Calculated properties

Formula  System  Functional  Remark  log10 of the Mo(110)/Si3N4 uptake rate ratio at 150 °C  log10 of the Mo(110)/Si3N4 uptake rate ratio at 250 °C  log10 of the Mo(110)/Si3N4 uptake rate ratio at 350 °C
Mo(110) (bare) against a-Si3N4 terminated by NH2 at 4.3 per nm² and NH at 4.3 per nm²  initial uptake of tetrakis(dimethylamido)molybdenum after the inhibitor acetylacetone (enol) (100 Pa; a layer with a one-molecule gap in each cell wherever it stays), precursor partial pressure 10 Pa  transition-state theory on r2SCAN+rVV10 (no better than guessing on published processes)  this method missed its lab check on sticking probabilities; first steps on ideal surfaces, not a film's selectivity; one patch of a glass that a learned potential made; the reference surface relaxed to a lower form; the slab has a lower form; this approach missed its lab check on selectivity; uptake on Mo(110) may be too high  -4.1  -3.8  -3.6